| Compound | Symmetry | Functional | Result |
|---|---|---|---|
| monoclinic HfAuKTe3 | No. 11 | r²SCAN+rVV10 | occupation n_3p per K atom 6.0; occupied K 3p band center relative to the valence band maximum -14.76 eV; occupation n_5d per Au atom 9.7; occupied Au 5d band center relative to the valence band maximum -4.77 eV; occupation n_5d per Hf atom 2.8; occupation n_5s per Te atom 1.8 |
| orthorhombic Ba5SiBi2 | No. 62 | r²SCAN shifted to the HSE06 gap with spin–orbit coupling | theoretical excess of the optical onset over the energy gap 0.10 eV; direct absorption onset at α = 10 μm⁻¹ 1.18 eV; α at 589 nm (direct transitions only) 42 per μm; ideal PCE at 0.5 μm absorber thickness (direct transitions only) 19.1 % |
| tetragonal AlNiTeO6 | No. 102 | r²SCAN+U | magnetic moment 0.00 μB/atom |
| monoclinic MnHgRbCl5 | No. 15 | r²SCAN+U+rVV10 | Mn–Cl nearest-neighbor distance 2.36 Å; Hg–Cl nearest-neighbor distance 2.50 Å; Rb–Cl nearest-neighbor distance 3.20 Å |
| monoclinic Ag2LaO4 | No. 15 | r²SCAN | occupation n_2p per O atom 4.9; occupied O 2p band center relative to the valence band maximum -3.02 eV |
| tetragonal PdRh3Mg4 | No. 139 | r²SCAN | g(EF) 0.43 per eV per atom |
| orthorhombic NaKS | No. 62 | r²SCAN with spin–orbit coupling | spin splitting of the valence band 0.00 meV; valence-band spin-splitting coefficient α 0.00 eV Å; conduction-band spin splitting 0.00 meV; linear spin-splitting coefficient of the conduction band 0.00 eV Å |
| tetragonal Pt4Ru | No. 87 | r²SCAN | reflectance (λ = 450 nm) 75 %; reflectance (λ = 550 nm) 76 %; reflectance (λ = 633 nm) 79 %; reflectance (λ = 650 nm) 80 % |